First-principles data

Within HSE06 on r²SCAN geometries, an In atom (bonded to 5 O; to 6 O without the defect; 2.37 Å from the defect) at an O vacancy (charge 0; the missing O was bonded to 4 In; nearest metals In at 1.6 Å, In at 1.8 Å, In at 2.4 Å, In at 2.5 Å and In at 3.7 Å) in a-In₂O₃ (remark: such values missed their lab check, which had only other elements; a learned potential made the glass) is found to have a ¹¹⁵In quadrupolar coupling constant C_Q of 258 MHz.
A Ga atom (neighbours O at 1.84, 1.85, 1.88 and 1.94 Å; nearest metal Ga at 2.69 Å; 4.61 Å from the defect) at an O vacancy (charge +1; the missing O was bonded to 3 Ga; nearest metals Ga at 2.0 Å, Ga at 2.4 Å, Ga at 2.5 Å, Ga at 3.1 Å and Zn at 3.5 Å) in amorphous Ga-Zn oxide (Ga:Zn = 5:1) was studied in LAK on r²SCAN geometries (remark: a learned potential made the glass; this form is never the stable one in HSE06), where its s-orbital spin population in the atom's PAW sphere equals 0.004 electrons, its p spin population ρp inside the atom's PAW sphere equals 0.003 electrons and its on-site d spin population (PAW sphere) equals 0.001 electrons.
the gas-phase dissociative electron attachment e⁻ + Zr(OtBu)3 → Zr(OtBu)2⁻ + OtBu was studied in PBE0-D3(BJ)//ωB97X-D3(BJ) (remark: not checked against measurements), where its thermodynamic threshold (T = 0 K) equals 4.59 eV.
An O atom (bonded to 1 In, 1 Ga and 2 Zn; 3.37 Å from the defect) at an O vacancy holding one H (charge +1; as H on metal; the missing O was bonded to 1 In and 2 Ga; nearest metals Ga at 1.8 Å, In at 2.1 Å, Ga at 2.8 Å, Ga at 3.2 Å and Ga at 3.2 Å) in amorphous InGaZnO_x (In/Ga/Zn molar ratio 1/3/2) was studied in LAK on r²SCAN geometries (remark: such values missed their lab check; a learned potential made the glass), where its ¹⁷O C_Q equals -2.78 MHz.
Within r²SCAN+rVV10, the 180° domain wall on the (213̄0) plane in wurtzite BN (kinked IDB*, kink spacing 2½ cells, migrating by kink motion, +4% biaxial strain perpendicular to the polar axis) is found to have an average bond length of B in the domain interior of 1.603 Å, a mean bond length of B at the wall of 1.598 Å and a mean bond length lav of B at the top of the barrier to domain-wall motion of 1.594 Å.
BF₃ on an isolated monolayer of MoS₂ (molecularly adsorbed at 0.72 per nm²) was studied in rev-vdW-DF2//r²SCAN+rVV10 (remark: not checked against measurements), where its E_ads (negative for stable adsorption) equals -0.21 eV.
Within PBEsol ΔSCF on r²SCAN+rVV10 geometries, a surface Ru atom (bonded to 6 Al and 4 Ru, and to Cl of the adsorbate; 0.1 Å above the adsorbate-free surface's top heavy atom) beside reacted HCl (split into Cl (on Al and Ru) and H (on Ru)) on clean RuAl(110) surface (adsorption density 1.00 nm⁻²) (remark: its lab check passed, but had no case like this; other products may be lower) is found to have a XPS chemical shift of Ru 3d5/2 from the substrate component of 0.01 eV.
anatase TiO2 with 1 Gd for Ti and 1 F for O in 8 formula units (lowest arrangement found, stress-free, space group Cm) was studied in DD-PBE0 on r²SCAN+rVV10 geometries (remark: not checked against measurements; 4f levels left out), where its computed band gap Eg equals 3.69 eV.
the gas-phase ion-pair formation e⁻ + B2Br4 → BBr2⁺ + BBr2⁻ + e⁻ (parent molecule: diboron tetrabromide) was studied in PBE0-D3(BJ)//ωB97X-D3(BJ) (remark: not checked against measurements), where its thermodynamic threshold (T = 0 K) equals 9.97 eV.
Within transition-state theory on r²SCAN+rVV10, the reaction Ru(EtCp)2 → C14H17Ru* + H* (by C-H scission; Ru(EtCp)2 = bis(ethylcyclopentadienyl)ruthenium) at a full inhibitor layer of (dimethylamino)trimethylsilane (bound by SiMe3(NMe2) → SiC5H14N* + ½ H2; 1.9 per nm²) on pristine Ru(0001) (1.57 nm² surface unit cell, gas-phase pressure of 10 Pa) (remark: not checked against measurements; from a constrained structure, not a true saddle; the inhibitors move aside, over an unknown barrier; the top may be a constrained point on the way into the layer; with estimated vibrations) is found to have an Arrhenius Ea of the reaction from the adsorbed state at 250 °C of 0.44 eV, a log₁₀ of the Arrhenius prefactor for the surface reaction starting from the adsorbed state, in s⁻¹, at 250 °C of 12.1, a log10 of the rate constant from the adsorbed state in s⁻¹ at 250 °C of 7.8, a log10 of the backward rate constant (s⁻¹) at 250 °C of 6.7 and a log10 of the probability of reaction per gas-surface collision at 250 °C of -5.4.
Within DD-PBE0, O-site vacancy in amorphous quaternary In–Ga–Zn–O, In:Ga:Zn = 10:1:1 (averaged over sites, EF = CBM, ½O₂ reference) (remark: a learned potential made the glass; not checked against measurements) is found to have a defect formation energy, q = +2 of 2.79 eV.
cyclo[CCHCHCHCHCH]_ad + O_ad → cyclo[CCCHCHCHCH]_ad + OH_ad on the (111) surface of Ir was studied in r²SCAN+rVV10//rev-vdW-DF2 (remark: not checked against measurements), where its energy change of the surface reaction, each species adsorbed on its own equals 0.66 eV.
c-C(CH₂CH₃)CH₂CH₂CHCH on NiAl(110) with mixed Al/Ni termination was studied in RPBE//rev-vdW-DF2 (remark: the same calculation in rev-vdW-DF2 missed its lab check), where its formation energy (reference species: CH₄(g), H₂(g)) equals 8.07 eV.
the gas-phase dissociative electron attachment e⁻ + AlMe(OMe) → AlMe + OCH3⁻ was studied in CCSD(T)//ωB97X-D3(BJ) (remark: not checked against measurements), where its thermodynamic threshold (T = 0 K) equals 1.84 eV.
Within r²SCAN+rVV10, a free-standing (111) film of 8 cation layers cut from monoclinic (P21/c) HfO2 (with 4 × (O replaced by 2 F) on each face per 49 Å² cell) (remark: not checked against measurements) is found to have a surface energy per unit area (mean of both faces, relative to the crystal and free HF and H2O at 0 K) of -0.73 J/m^2, an energy with respect to the bulk monoclinic (P21/c) phase and isolated HF and H₂O molecules at 0 K of -138.1 meV per cation, an energy of the exchange reaction between the bare film and HF, evolving H₂O, per O replaced by 2 F (negative if exothermic) of -1.865 eV, a size of the vacuum-level shift from one face to the other of 0.00 eV and a change in ionization potential relative to the bare film (from the bulk VBM, averaged over both surfaces) of 2.56 eV.
Within r²SCAN + T-matrix and Boltzmann transport, the P_Al defect in zinc-blende AlAs [F4̄3m] (defects of charge +2 at 1 × 10²⁰ cm⁻³, no scattering by free electrons or holes) (remark: this method missed its lab check on dopants that give free carriers) is found to have a lattice thermal conductivity at 300 K with defect scattering from the mass difference only of 99.6 W/m·K.
H_i close to the Si(001)–HfO₂ boundary (2.2 Å into the amorphous HfO2 from interface 1, the upper (001) face of Si against HfO2, bonded to 1 O at charge +1, bonded to 1 Hf + 1 Si at charge -1, Fermi level at the VBM of Si, against H2 molecules) was studied in HISS (remark: one site in one model; not checked against measurements), where its formation energy (q = +1) equals -1.21 eV.
Within TASK on r²SCAN geometries, bulk InAs (F-43m) in which Se substitutes for 6.25% of the As (N_Se = 1.1×10²¹ cm⁻³) (without spin-orbit coupling, r2SCAN+rVV10 cell size and shape kept as before doping, periodically spaced neutral dopants) (remark: the same calculation in HSE06 missed its lab check; the sampled k-points may miss some valleys) is found to have an absorption-edge blueshift for the pristine host with as many added electrons and a uniform compensating background of 1.499 eV, an electron effective mass from the plasma frequency (undoped host in jellium, same n) of 0.272 m_0 and a Drude plasma frequency of the pristine host with the same electron concentration and a uniform compensating background of 2.38 eV.
Within r²SCAN, Ti at the Σ13 (510)[001] STGB in bcc Mo (X_Mo substitutional at the GB, distance to GB plane 3.5 Å, one X atom per 0.76 nm²) (remark: this method missed its lab check) is found to have an energy change on moving the solute from a substitutional site in bulk Mo to the segregation site of 0.04 eV.
Within HSE06-D3(BJ)//r²SCAN+rVV10, the reaction Si2H6(g) → Si2H5* + H* (dissociative adsorption) at the two atoms of one dimer (bare Si and bare Si) on clean Si(001)-2×1, strained by +1.5% in its plane (2.44 nm² cell) (remark: r2SCAN+rVV10 missed its lab check on barriers) is found to have an energy barrier measured from the adsorbed state of 0.22 eV, a ΔE‡ measured from the infinitely separated reactants of -0.60 eV, an activation energy of the reverse reaction of 2.10 eV and an Ea,overall (largest energy increase from any state to a later one) of 0.22 eV.
A Si atom (bonded to 3 O at 1.61 to 1.64 Å and 1 Si at 2.38 Å; 1.1 Å from the defect's centre; 4.1 Å into the amorphous SiO2 from the interface) at an O vacancy (charge 0; 4.7 Å into the amorphous SiO2 from the interface) in a stack of SiO₂ on Si₀.₇₅Ge₀.₂₅(110) pseudomorphic to Si was studied in HSE06 ΔSCF (remark: atoms' shifts narrowly missed their lab check; one small model of the interface; the frozen core made Si's shifts 12% too large in test molecules), where its EB(Si 2p, with defect) − EB(Si 2p, same atom without defect) equals -0.65 eV.
isolated Bi adatom on an unsupported 1T-PtSe₂ monolayer was studied in rev-vdW-DF2 (remark: depends on the cell's size; not checked against measurements), where its binding energy of the free neutral atom to the sheet (positive if bound) equals 1.35 eV.
an isolated pair of neutral Ca and As atoms (lowest electronic state found, relative to the separate atoms) was studied in scalar-relativistic MP2 (remark: not checked against measurements), where its interatomic potential energy U(r) at r = 1.1 Å equals 75.46 eV, its interatomic potential energy U(r) at r = 1.2 Å equals 49.64 eV, its interatomic potential energy U(r) at r = 1.3 Å equals 32.99 eV, its interatomic potential energy U(r) at r = 1.4 Å equals 22.26 eV, its interatomic potential energy U(r) at r = 1.5 Å equals 15.25 eV and its interatomic potential energy U(r) at r = 1.6 Å equals 10.54 eV.
The Hᵢ–Vac_Ti center in tetragonal SrTiO₃ [I4/mcm] (charge -3, atom: Sr with 12 O at 2.55 to 3.01 Å, 3.2 Å from the defect) was studied in PBEsol ΔSCF on r²SCAN geometries (remark: such values missed their lab check, which had only other elements), where its Sr 3d core-level shift relative to the perfect crystal equals 0.06 eV.
Ti on Si's site in a stack of amorphous SiO2 between Mo(110) electrodes with 1.8 more O per nm² (2.5 Å from the electrode's outer plane at interface 1, at a site bonded to 4 O, 8.9×10¹³ per cm²) was studied in HSE (remark: one site in one model; includes another atom's leaving its site; includes a wider rearrangement of the stack; a hybrid's energy for a metal is a doubtful reference; not checked against measurements), where its formation energy at the electrode's Fermi level (against hcp Ti and Si) equals -1.99 eV.
Within ωB97X-D3(BJ), gaseous GeF2(NH2)⁺ (singlet, cation of: amidodifluorogermanium) is found to have a Hirshfeld partial charge on germanium of 1.01 e, a Hirshfeld charge per F atom of -0.11 e and a Hirshfeld group charge q(NH2) of the amido ligand of 0.20 e.
the process PtF₆(g) + e⁻ → PtF₅(g) + F⁺(g) + 2e⁻ was studied in r²SCAN-D4//ωB97X-D3(BJ) (remark: not checked against measurements), where its thermodynamic threshold (T = 0 K) equals 20.34 eV.
Within r²SCAN, boron interstitial solute in the (112)[11̄0] symmetric tilt grain boundary of MoSi₂ with the C11b structure (Γ = 1/0.82 atoms/nm²) (remark: not checked against measurements) is found to have an effect of solute on work of separation, per solute atom, Rice-Wang (positive = cohesion-enhancing, negative = embrittling), ground-state solute site on either fracture surface of -0.67 eV, a Δ(2γ_int), solute at its most stable site on either fracture surface of -0.13 J/m^2 and a ΔE_seg,surf vs interstitial site in bulk MoSi₂, most stable site on either fracture surface, negative if bound of -2.38 eV.
the reaction [VO(C₂H₅NO₂)(OH)₂(H₂O)₂]⁺ ⇌ [VO₂(C₂H₄NO₂)(H₂O)] + 2 H₂O + H⁺ in aqueous solution (ligand, in any protonation state: glycinate) was studied in r²SCAN-D4/SMD//B3LYP-D4 with no outer waters and a literature proton hydration energy (remark: the same calculation in ωB97M-V/SMD missed its lab check; the method's mean absolute error on like measurements is 4.0 log units), where its pKa (25 °C) equals -2.2.
Within CCSD(T)//ωB97X-D3(BJ), the gas-phase dissociative ionization e⁻ + PH(CF3) → P(CF3) + H⁺ + 2 e⁻ (remark: not checked against measurements) is found to have a thermodynamic threshold (T = 0 K) of 16.85 eV.
Within rev-vdW-DF2, an adsorbed Cl atom on the mixed Al–Sc termination of Al₃Sc(111) in the presence of preadsorbed N (12.1 atoms nm⁻²) (simulation cell of 1.16 nm² in the surface plane) (remark: this method missed its lab check on clean surfaces; the surface itself rearranges; the layer rearranges into a lower form than its reference; the layer has a lower arrangement that the search missed; may include a further rebuilding of the surface) is found to have an adsorption energy (negative values indicate binding) of -4.71 eV and an adsorption energy difference from the bare surface (positive if weaker) of -0.69 eV.
the gas-phase ion-pair formation e⁻ + GeMeCl3 → GeMeCl2⁺ + Cl⁻ + e⁻ was studied in r²SCAN-D4//ωB97X-D3(BJ) (remark: not checked against measurements), where its thermodynamic threshold (T = 0 K) equals 8.12 eV.